DFT results

H2O2 on α-cristobalite SiO2(101) with 2.4 trimethylsiloxy and 2.4 OH groups per nm², coverage 0.61 × 10¹⁴ cm⁻², molecular state by RPBE-D3//r2SCAN+rVV10 (remark: not checked against measurements; one of several forms of this termination; at best metastable, as a reacted form is lower in r2SCAN+rVV10) → adsorption energy E_ads (negative = exothermic) -0.61 eV
amorphous In-Zn mixed oxide with a molar In-to-Zn ratio of 1:3, Zn atom (neighbours O at 1.82, 1.84 and 1.96 Å; nearest metal Zn at 2.68 Å; 2.73 Å from the defect) at an O vacancy (charge +2; the missing O was bonded to 1 In and 3 Zn; nearest metals In at 2.1 Å, Zn at 2.3 Å, Zn at 2.7 Å, Zn at 3.1 Å and Zn at 3.2 Å) by LAK ΔSCF on r2SCAN geometries (remark: not checked against measurements; a learned potential made the glass; without the cell's charged background, about 0.2 eV higher per unit of positive charge) → Zn 2p binding energy relative to the average for zinc in the defect-free film 0.59 eV